{"compound": "gaseous HfF4", "system": "name: hafnium tetrafluoride", "method": "ωB97M-V//ωB97X-D3(BJ)", "cation relaxation energy (E_relaxed − E_neutral geometry) [eV]": -1.03}
{"compound": "gaseous MoO2Cl(OH)", "system": "name: chloro(hydroxo)dioxomolybdenum", "method": "ωB97M-V//ωB97X-D3(BJ)", "cation relaxation energy (E_relaxed − E_neutral geometry) [eV]": -0.48, "ΔE_relax (anion, neutral geometry → anion geometry) [eV]": -0.98}
{"compound": "gaseous Pt(PF3)3", "system": "name: tris(trifluorophosphine)platinum", "method": "ωB97M-V//ωB97X-D3(BJ)", "cation relaxation energy (E_relaxed − E_neutral geometry) [eV]": -1.39, "ΔE_relax (anion, neutral geometry → anion geometry) [eV]": -0.38}
{"compound": "gaseous PMe", "system": "name: methylphosphorus", "method": "ωB97M-V//ωB97X-D3(BJ)", "cation relaxation energy (E_relaxed − E_neutral geometry) [eV]": -0.15, "ΔE_relax (anion, neutral geometry → anion geometry) [eV]": -0.04}